crystal, space group, functional, remark, maximum zone-center phonon frequency (no LO-TO splitting) [1/cm]
MgCaNH, I4_1md, PBE, without LO-TO splitting, 1050